First-principles data

## amorphous InGaZnO4 of low density (5.53 g/cm³), O atom (bonded to 2 Ga; 2.30 Å from the defect) at an O vacancy holding two H (charge +2; as one H on metal and a hydroxyl; the missing O was bonded to 2 In and 2 Zn; nearest metals In at 1.9 Å, In at 2.1 Å, Zn at 2.4 Å, Zn at 3.1 Å and Ga at 3.6 Å)
r2SCAN results
remark: not checked against measurements; a learned potential made the glass; without the cell's charged background, about 0.2 eV higher per unit of positive charge; with the core hole its sign may differ
initial-state O 1s binding-energy shift (relative to its element's mean in the defect-free film): -0.65 eV
initial-state O 1s binding-energy shift (relative to the same atom without the defect): 0.29 eV